DFT results

ZnGaIO6 [P42nm] was studied in r2SCAN+rVV10, where its theoretical electronic band gap equals 1.38 eV.

In(SeH)Se [Pna21] was studied in r2SCANh, where its theoretical electronic band gap equals 2.31 eV.

Y₁₂Co₄H (yttrium cobalt hydride) [P1] was studied in r²SCAN, where its theoretical electronic band gap equals 0.00 eV.

GdVO₄ (gadolinium vanadate) [Ia3̄d] was studied in HSE, where its theoretical electronic band gap equals 4.08 eV.